Crystal; Space group; Functional; Bulk modulus [GPa]
Nb6 Pt1 W1; I4/mmm, tetragonal; MACE-MPA-0 (machine-learned potential); 228
Bi1 Ga1 In1 N1; Pm, monoclinic; PET-OMat-S (machine-learned potential); 43
NiCu3In2; P-3m1; MACE-MPA-0 (machine-learned potential); 114
Nb1 Sn1 Ti2; P4/mmm, tetragonal; PET-OMat-S (machine-learned potential); 117
ordered WTe1.25Se0.75; Cm, monoclinic; rVV10; 43
Bi1 Hf2 Na1 O6; R3, rhombohedral; MACE-MPA-0 (machine-learned potential); 120
Al4 As3 B1 Sb2; Cm, monoclinic; PET-OMat-S (machine-learned potential); 66
K1 Se3 Sn1; P-1, triclinic; DFT-PBEsol; 17
Ti6AgAl; P-6m2; DFT-PBEsol; 123
Te1 W3; Pm-3n, cubic; PET-OMAD-S (machine-learned potential); 239
C1 Ge3 Hf4; Pm-3m, cubic; DFT-PBEsol; 144
Cd1 Mg2 O4 Zn1; Amm2, orthorhombic; PET-OMAD-S+D3(BJ) (machine-learned potential); 123
C2 Ga2 Hf1 Sc3; P3m1, trigonal; SevenNet-l3i5 (machine-learned potential); 96
Al2 Ga1 Zr1; I4/mmm, tetragonal; MACE-MPA-0 (machine-learned potential); 96
Cd1 Hg1 Mg1 S3; Cm, monoclinic; DFT-PBEsol; 60
Co4 Ni1 Pd1 Sc6; I4/mmm, tetragonal; DFT-PBEsol; 106